Computed values

With PBEsol, we obtain for tetragonal SrHfO3 [I4/mcm] a calculated band gap of 3.99 eV. In the lab, SrHfO3 (cubic perovskite, Pm-3m) shows a band gap of 6.1 eV.
Calculations on N3NbZr2 [I4/mmm, tetragonal] ([001] axis strained uniaxially by +1.5%) with WC yield a calculated band gap of 0.00 eV.
Calculations on MoRu6W [P-6m2, hexagonal] (+2% biaxial (0001) strain at constant perpendicular cell length) with PBEsol yield a calculated band gap of 0.00 eV.
With PBE+D3(BJ), we obtain for VSnS3Se [P21/m] (+1.5% uniaxial strain along [001], other dimensions held) a calculated band gap of 0.00 eV.